Simulation summary

## Sr-terminated SrHfO₃(101)/Cd(0001) interface
r2SCAN+rVV10 results
equilibrium interfacial distance d0: 2.86 angstrom

## PbWO₄(101)/Ir(001) interface
r2SCAN+rVV10 results
equilibrium interfacial distance d0: 2.14 angstrom

## ZnAl₂O₄(001)/Rh(111) interface
r2SCAN+rVV10 results
equilibrium interfacial distance d0: 2.28 angstrom

## GaN(112̄0)/Cd(0001) interface
r2SCAN+rVV10 results
equilibrium interfacial distance d0: 2.19 angstrom

## SrF₂(110)/Nb(110) interface
r2SCAN+rVV10 results
equilibrium interfacial distance d0: 2.39 angstrom

## baddeleyite-type HfO₂(001)/K(110) interface
r2SCAN+rVV10 results
equilibrium interfacial distance d0: 2.02 angstrom

## Sr₂TiO₄(001)/Au(001) interface
r2SCAN+rVV10 results
equilibrium interfacial distance d0: 2.53 angstrom

## Ir(001) on Mo2N(101) (anti-anatase structure)
r2SCAN+rVV10 results
remark: the interface didn't stay intact
equilibrium interfacial distance d0: 1.61 angstrom

## MgGa₂O₄(001)/In(101) interface
r2SCAN+rVV10 results
equilibrium interfacial distance d0: 2.77 angstrom

## ZrSiO₄(101)/Sb(0001) interface
r2SCAN+rVV10 results
equilibrium interfacial distance d0: 2.83 angstrom

## Pt(001) on AlN(10−10) (wurtzite structure)
r2SCAN+rVV10 results
equilibrium interfacial distance d0: 2.01 angstrom

## α-silicon nitride-type Si₃N₄(0001)/CuAu(101) interface
r2SCAN+rVV10 results
equilibrium interfacial distance d0: 2.11 angstrom

## Pt₂Si(112)/AgMg(110) interface
r2SCAN+rVV10 results
equilibrium interfacial distance d0: 2.09 angstrom

## MgWO₄(1̄11)/Cr(110) interface
r2SCAN+rVV10 results
equilibrium interfacial distance d0: 1.33 angstrom

## BaSO₄(001)/Pd(111) interface
r2SCAN+rVV10 results
equilibrium interfacial distance d0: 2.18 angstrom

## Sb(0001) on Y2SiO5(001) (X2 oxyorthosilicate structure)
r2SCAN+rVV10 results
equilibrium interfacial distance d0: 2.37 angstrom

## BaF₂(111)/CuPd(110) interface
r2SCAN+rVV10 results
equilibrium interfacial distance d0: 2.19 angstrom

## ZnO(112̄0)/Ir(111) interface
r2SCAN+rVV10 results
equilibrium interfacial distance d0: 2.13 angstrom

## Si₂N₂O(110)/Sb(0001) interface
r2SCAN+rVV10 results
equilibrium interfacial distance d0: 2.03 angstrom

## Ir(111) on Ti-ended CaTiO3(010) (orthorhombic perovskite structure)
r2SCAN+rVV10 results
equilibrium interfacial distance d0: 2.08 angstrom

## Ti₂N(101)/In(101) interface
r2SCAN+rVV10 results
equilibrium interfacial distance d0: 1.92 angstrom

## AlF₃(101̄0)/CuPd(110) interface
r2SCAN+rVV10 results
equilibrium interfacial distance d0: 2.51 angstrom

## TiC(001)/Pd(001) interface
r2SCAN+rVV10 results
equilibrium interfacial distance d0: 2.09 angstrom

## LiCl(001)/RuAl(110) interface
r2SCAN+rVV10 results
equilibrium interfacial distance d0: 2.77 angstrom

## TaN-terminated Ta₂N(1̄21̄1)/Al(111) interface
r2SCAN+rVV10 results
equilibrium interfacial distance d0: 2.18 angstrom

## AgMg(110) on TaN(110) (rock salt structure)
r2SCAN+rVV10 results
equilibrium interfacial distance d0: 2.30 angstrom

## Mo₂C(101)/Al₃Sc(111) interface
r2SCAN+rVV10 results
equilibrium interfacial distance d0: 1.72 angstrom

## NiGe(011)/Sc(0001) interface
r2SCAN+rVV10 results
equilibrium interfacial distance d0: 1.28 angstrom

## ThO₂(110)/W(110) interface
r2SCAN+rVV10 results
equilibrium interfacial distance d0: 2.19 angstrom

## AlF₃(011̄2)/CoAl(110) interface
r2SCAN+rVV10 results
equilibrium interfacial distance d0: 1.97 angstrom

## BaO(001)/Pt₃Sn(111) interface
r2SCAN+rVV10 results
equilibrium interfacial distance d0: 2.48 angstrom

## LiYF₄(101)/Rh(001) interface
r2SCAN+rVV10 results
equilibrium interfacial distance d0: 2.14 angstrom